DFT results

PBEsol (partly with r²SCAN force constants) + T-matrix and Boltzmann transport predicts that Na on C's site in 4H-SiC (P63mc) (4H polytype, hexagonal (h) C site, charge +3, Na relaxed off the site, like an interstitial beside a vacancy, no free-carrier scattering, 1e20 defects/cm³) (remark: the same calculation in r2SCAN missed its lab check on dopants that give free carriers; the defect's scattering is probably a little low; from a small supercell, whose images affect the defect strongly; rough, as a distortion around the defect is nearly unstable) has an average phonon-defect scattering rate at 2 THz due to force-constant changes only of 3.3 ns⁻¹, an average phonon-defect scattering rate at 3 THz due to force-constant changes only of 250 ns⁻¹, an average phonon-defect scattering rate at 4 THz due to force-constant changes only of 250 ns⁻¹, an average phonon-defect scattering rate at 6 THz due to force-constant changes only of 56 ns⁻¹, an average phonon-defect scattering rate at 8 THz due to force-constant changes only of 150 ns⁻¹ and an average phonon-defect scattering rate at 12 THz due to force-constant changes only of 150 ns⁻¹.